First-principles data

## InAlF4 (P4/mmm)
DFT (r2SCAN) results
electron DOS mass mde: 1.3 m0
effective density of states for electrons at T = 300 K: 3.6e+19 cm^-3
CB1–CB2 separation: 2.30 eV
effective mass (holes): 2.7 m0
hole density-of-states effective mass: 13 m0
NV (300 K): 1.1e+21 cm^-3

## Ga3Rh4La2Ge (P-4m2)
DFT (r2SCAN) results
hyperbolic bandwidth: 0.00 eV
avg. Im ε_inter for λ from 800 to 2500 nm: 40